Simulation summary

## CuAu-ordered CuInS<sub>2</sub>
r2SCAN+D3(BJ) results
calculated smallest direct gap: 0.370 eV
experiment: CuInS2 (chalcopyrite, I-42d): band gap 1.5 eV

## Mn<sub>2</sub>S<sub>8</sub>TiV in P-1, ordered, space group P-1, 67% unlike pairs
r2SCAN+rVV10 results
net magnetic moment: 0.58 μB/atom

## RhAgNiAl5 in P3m1
HSE06 results
density of states within about 0.2 eV of the Fermi level: 0.178 states/eV per atom

## Au<sub>2</sub>CaSi<sub>2</sub> in I4/mmm
r²SCAN results
formation energy: -0.51 eV/atom

## Cs<sub>2</sub>F<sub>6</sub>Re in P-3m1, under biaxial strain of +1.5% in the (0001) plane
B3LYP results
calculated band gap: 4.27 eV

## LuN<sub>4</sub>O<sub>2</sub>Ta<sub>2</sub>Y in Fmm2
mBEEF results
onset of strong absorption (10 per μm): 1.921 eV
reflectance at 589 nm: 31.86 %
refractive index at 589 nm: 3.465
extinction coefficient at 589 nm: 0.634
refractive index at 193 nm: 2.111
extinction coefficient at 193 nm: 1.410

## C<sub>8</sub>H<sub>6</sub>N<sub>2</sub>O<sub>2</sub>Se<sub>4</sub> in P-1, under biaxial strain of +1.6% in the (100) plane
rev-vdW-DF2 results
remark: doubtful
mean electron effective mass: 0.78 m_e

## TiNi6Ga in P4/mmm
HSE06 results
density of states within about 0.2 eV of the Fermi level: 0.482 states/eV per atom

## Cd<sub>2</sub>MgTe<sub>4</sub>Zn in R3m, under biaxial strain of -2.25% in the (0001) plane
r²SCAN results
lattice constant a: 4.435 Å
lattice constant c: 90.83 Å
density: 5.311 g/cm³
mean distance to the nearest neighbour: 2.735 Å
shortest distance from Cd to its first shell of neighbours: 2.787 Å
longest distance from Cd to its first shell of neighbours: 2.824 Å

## Cu<sub>12</sub>SbSn<sub>3</sub> in Fmm2
PET-MAD-S 1.6 (machine-learned potential) results
volume: 14.1 Å³/atom

## Al<sub>2</sub>BaO<sub>6</sub>Zr in P4/mmm, under 5 GPa
PET-OMAD-S (machine-learned potential) results
volume: 10.2 Å³/atom

## Fe5In in Cmmm
vdW-DF-cx results
net magnetic moment: 1.95 μB/atom

## CuPt<sub>5</sub> in P-6m2
PBEsol+SOC results
calculated band gap: 0.00 eV

## Fe6Ga2N in P4/mmm, +1.6% biaxial strain in the (001) plane
PBEsol results
volume: 10.8 Å³/atom

## NpSn<sub>3</sub> in P4/mmm, under biaxial strain of +1% in the (100) plane
HISS results
density of states within about 0.4 eV of the Fermi level: 0.392 states/eV per atom
largest spin moment on one atom: 3.873 μB
experiment: unstrained NpSn3 (AuCu3 type, Pm-3m): ordered moment 0.3 μB (for Np, Mössbauer resonance)

## BrC<sub>6</sub>Cl<sub>2</sub>N<sub>3</sub>O<sub>6</sub> in C2, under 1.5 GPa
r2SCAN+D3(BJ)-ATM results
calculated smallest direct gap: 2.757 eV

## F<sub>6</sub>PtSr in Fm-3m, under biaxial strain of +1.5% in the (001) plane
HSE06 results
volume: 21.0 Å³/atom

## Pt<sub>3</sub>Se<sub>7</sub>TeTi in Cm, under biaxial strain of -0.8% in the (001) plane
r2SCAN+D3(BJ) results
longest distance from Te to its first shell of neighbours: 2.883 Å
strain normal to the (001) plane: 0.474 %

## UPt4Au in F-43m
r²SCAN results
density of states within about 0.2 eV of the Fermi level: 1.129 states/eV per atom
spin polarisation near the Fermi level: 77.31 %
largest spin moment on one atom: 1.949 μB

## GaAlIn2Zr4 in Cmmm, No. 65
HSE06 results
density of states within about 0.4 eV of the Fermi level: 0.505 states/eV per atom

## ReFe2Si3 in Cmmm
HSE12s results
net magnetic moment: 0.93 μB/atom

## KCdPS4 in I-4
HSE06 results
volume: 30.3 Å³/atom

## Bi<sub>2</sub>KO<sub>6</sub>Ru in R3
PET-OMat-S (machine-learned potential) results
volume: 15.9 Å³/atom

## Cu<sub>2</sub>Pt<sub>3</sub> in R-3m
EAM (force field) results
volume: 13.7 Å³/atom

## Mg3La2O6 in R3m
HSE06 results
mean electron effective mass: 0.57 m_e

## TiMn2Fe5 in I4/mmm, at 5 GPa
PBEsol+DMFT results
largest lasting moment of a d shell in the paramagnet: 0.669 μB
largest instantaneous moment of a d shell: 2.058 μB
mass enhancement of the quasiparticles: 1.863

## BaHfO<sub>6</sub>SrV in F-43m
LDA results
remark: doubtful: it includes the strain energy of another functional's geometry
formation energy: -3.62 eV/atom

## Ir<sub>2</sub>LaSiSn in I4mm
r²SCAN results
volume: 19.8 Å³/atom

## Ba<sub>3</sub>GaIn<sub>2</sub>Mg<sub>3</sub> in P-62m
SOGGA results
remark: doubtful
density of states within about 0.2 eV of the Fermi level: 0.859 states/eV per atom

## ordered Cd<sub>0.5</sub>Zn<sub>0.5</sub>O in P3m1, uniaxial strain ∥ [1-100]: +1%, transverse dimensions constant
PBEsol results
energy relative to the unstrained cell: 0.490 meV/atom
uniaxial stress, positive in tension: 1.401 GPa

## Cr3Si-type AlNb<sub>3</sub>
PET-OMat-S (machine-learned potential) results
longitudinal speed of sound in a polycrystal: 5.066 km/s
transverse speed of sound in a polycrystal: 2.052 km/s
elastic Debye temperature: 265.4 K
experiment: longitudinal speed of sound 5.76 km/s (polycrystal, 300 K), Debye temperature 290 K

## CrFe<sub>3</sub>Ti<sub>4</sub> in P4/mmm
PBEsol results
lattice constant a: 2.932 Å
lattice constant c: 11.83 Å
density: 6.712 g/cm³
mean distance to the nearest neighbour: 2.539 Å